Simulation summary

C7H8N4S (space group P21, monoclinic) was studied in r2SCAN+rVV10, where its ⟨V_Bader⟩(C) equals 8.7 Å³, its ⟨V_Bader⟩(H) equals 6.0 Å³, its ⟨V_Bader⟩(N) equals 13.8 Å³ and its ⟨V_Bader⟩(S) equals 28.6 Å³. Ti4CuSnN2 (space group P-6m2, hexagonal) was studied in DFT-r2SCAN, where its reflectivity for light of wavelength 450 nm equals 53 %, its reflectivity for light of wavelength 550 nm equals 54 %, its reflectivity for light of wavelength 633 nm equals 50 % and its reflectivity for light of wavelength 650 nm equals 50 %.